Computed values

With r2SCAN+rVV10, we obtain for a 5-layer stack of BN in Ab Bc Cb Ac Ca stacking (site letters run upward through the stack, cations lowercase and anions uppercase) (remark: not checked against measurements) an avg. ESP at layer 5 atoms minus avg. ESP at layer 4 atoms (bottom-up numbering) of -27.0 mV and an interlayer electron transfer from layer 4 up to layer 5 of 0.15 ×10¹² cm⁻².

Calculations on AbA-BcB-AbA-BaB-AcA-stacked 5-layer WS<sub>2</sub> (site letters run upward through the stack, cations lowercase and anions uppercase) with r2SCAN+rVV10 (remark: not checked against measurements) yield an avg. ESP at layer 5 atoms minus avg. ESP at layer 4 atoms (bottom-up numbering) of -60.5 mV and an interlayer electron transfer from layer 4 up to layer 5 of 1.71 ×10¹² cm⁻².